## lithium copper oxide LiCuO (space group I4/mmm), Li-site Mn, growth conditions giving the lowest defect formation energy
r2SCAN with HSE06 band edges results
defect formation energy E^f for a mid-gap Fermi level: 3.14 eV

## BaNi₃V₂O₈(OH)₂(011̄5) surface (space group R3̄m), top layer half a layer of Ni, then 2 O and OH and, on the other side, top layer half a layer of Ni, then 2 O and O
r2SCAN+U results
average surface energy: 0.77 J m⁻²
unoccupied surface-state position below the conduction band edge: 0.68 eV
average tensile surface stress (τ11 + τ22)/2: 0.3 N/m

## zinc blende aluminum arsenide (space group F4̄3m), interstitial Be (Beᵢ) diffusion, 2+ charge state
DFT-r2SCAN results
3D migration energy barrier Em: 0.98 eV

## OsGa3 (space group P42/mnm), interstitial H, in the growth that favours it most
r2SCAN with HSE06 band edges results
defect formation energy E^f for a mid-gap Fermi level: 1.06 eV

## PbS (space group Pnma)
r2SCAN+rVV10 results
E_hull: 14 meV atom⁻¹
cohesive energy per atom: 3.75 eV per atom
calculated density: 7.58 g/cc
energy of formation including the spin-orbit interaction: -0.549 eV per atom
experiment: PbS (Fm-3m): cohesive energy 574.2 kJ/mol (298 K), formation enthalpy -100.4 kJ/mol (298 K); PbS (galena, Fm-3m): density 7.6 g/cm³

## YBO₂Se(100) surface (space group Cmc2₁), top layer YBO₂Se, then YBO₂Se, from the bulk band edges
DFT-r2SCAN results
E_vac − E_VBM: 5.07 eV

## Ge₅Si₁₁ (space group P1)
r2SCAN with HSE06 band edges results
p-type doping limit above the VBM: -1.50 eV
depth of the n-type pinning level below EC: -0.99 eV

## CuZn3InS5 (space group P1), F on S's site, site 1a at 0.37 0.2 0.4
r2SCAN with HSE06 band edges results
remark: further charges may be stable
E(+/-) - E_VBM: 2.06 eV
E_CBM - E(+/-): 0.11 eV

## P₂N₆H₁₀S (space group P2₁/c), S-site Cl, assuming phase equilibrium with the bulk decomposition products
r2SCAN+rVV10 with HSE06 band edges results
defect formation energy E^f for a mid-gap Fermi level: 1.97 eV

## Sr₂BN₂I(001) surface (space group P2₁/m), top layer SrNI, then B, from the bulk band edges
DFT-HSE06 results
CBM depth below vacuum: 1.24 eV

## A15 Ti₃Ir(100) surface, top layer half a layer of Ti₂Ir, then Ti
DFT-r2SCAN results
E_surf: 2.24 J m⁻²

## intermetallic Ti₃Rh₂In₃(101̄0) surface (space group P6̄2m), top layer TiIn, then In and, on the other side, top layer In, then Rh
DFT-r2SCAN results
average surface energy: 1.52 J m⁻²
average tensile surface stress (τ11 + τ22)/2: 1.4 N/m

## Ag2HgI4 (space group P-42m), Ag vacancy
DFT-HSE06 results
E(0/-) - E_VBM: 0.19 eV
E_CBM - E(0/-): 1.84 eV

## SrCaZnIn (space group F-43m), (111) surface, ending in Zn over Sr
DFT-r2SCAN results
work function φ: 2.94 eV

## CuBSeS (space group Cc), Cu-site Mn
DFT-HSE06 results
remark: further charges may be stable
E(+/0) - E_VBM: 1.93 eV
E_CBM - E(+/0): 0.44 eV

## Ca4Rh (space group Cmce), neutral Rh vacancy, Rh-rich
r2SCAN+rVV10 results
E_form: 0.85 eV

## Bi10Te3 (space group R-3m)
r2SCAN+rVV10 results
V/N: 35.3 Å³ per atom

## Mo2N (space group P63/mmc), (10-10) surface, ending in Mo2N over Mo2N
DFT-r2SCAN results
E_surf: 2.87 J m⁻²

## R-niobium pentoxide(001) surface (space group C2/m), top layer O, then Nb
DFT-r2SCAN results
directionally averaged tensile surface stress: 2.1 N/m

## BaAg2GaSn (space group Imm2), (011) surface, ending in half a plane of Ba over Sn
DFT-r2SCAN results
work function φ: 2.76 eV

## silver magnesium gallium telluride AgMg₂GaTe₄ (space group I4̄2m), vacancy on the Ga sublattice, growth conditions giving the lowest defect formation energy
r2SCAN+rVV10 with HSE06 band edges results
defect formation energy E^f for a mid-gap Fermi level: 2.05 eV

## mercury beryllium telluride Hg₂BeTe₃ (space group Cmc2₁), (110) surface plane, top layer Te, then Hg, from the bulk band edges
DFT-HSE06 results
E_vac − E_VBM: 5.20 eV

## baddeleyite-type hafnium oxide, Hf-site B
r2SCAN with HSE06 band edges results
emission bandwidth at room temperature for electron capture by a center of charge 0: 0.71 eV

## diamond cubic silicon, pair made of substitutional Bi and substitutional Bi
DFT-HSE06 results
total spin moment for q = +2: 0 Bohr magnetons
total spin moment for q = +1: 1 Bohr magnetons
total spin moment for q = 0: 0 Bohr magnetons